* InSn in P4/mmm, +1% uniaxial strain along [100]: HSE06 (remark: doubtful: the k-mesh, or the interpolation on it, may be too coarse) energy relative to the unstrained cell 0.674 meV/atom, uniaxial stress, positive in tension 0.799 GPa
* NaAg4Cl5 in I4/mmm, +0.75% [001] uniaxial strain: HISS+SOC calculated band gap 3.32 eV
* BaRh2Ga in R-3m: PET-OMAD-S (machine-learned potential) shear modulus (Hill average) 27.41 GPa, Young's modulus (Hill average) 70.30 GPa, elastic constant C11 119.4 GPa, elastic constant C12 42.59 GPa, elastic constant C13 15.21 GPa, elastic constant C33 105.3 GPa
* CuSnBi in F-43m: LDA formation energy 0.08 eV/atom
* ScZn3InO6 in R3m: MACE-MPA-0 (machine-learned potential) (remark: without LO-TO splitting) highest zone-center phonon frequency 609 cm-1
* Zn2RhCu in P4mm: MS1 density of states within about 0.2 eV of the Fermi level 0.363 states/eV per atom, mean Fermi velocity 6.088 10⁵ m/s
* GeSnS2 in Amm2: r²SCAN (remark: doubtful: it includes the strain energy of another functional's geometry) formation energy -0.31 eV/atom
* V2Sn in I4/mmm: PBEsol volume 15.4 Å³/atom
* ZnWN2 in P6_3/mmc: r²SCAN mean electron effective mass 0.46 m_e
* In4SSe in C2/m, under biaxial strain of +2% in the (001) plane: SCAN+rVV10 volume 26.5 Å³/atom
* SrMnCuP2 in I-4m2: PET-OMat-S (machine-learned potential) (remark: not the ground state) lowest optical phonon at the zone centre (negative if imaginary) 99.78 cm⁻¹
* TaNb3Pt in Cm: r²SCAN mean distance from Ta to its 14 nearest neighbours 3.015 Å, mean distance from Nb to its 14 nearest neighbours 3.016 Å
* La3Cd2Sn2 in Immm: PBEsol volume 29.5 Å³/atom
* SiGe3 in I-42d: PET-OMAD-S (machine-learned potential) formation energy 0.01 eV/atom
* ZnSnS3 in R-3: SevenNet-0 (machine-learned potential) (remark: doubtful: it relaxed to a cell whose proportions differ from the given one's by over 8%) bulk modulus 19 GPa
* YLuCo4Ge4 in Cmmm: LDA volume 14.7 Å³/atom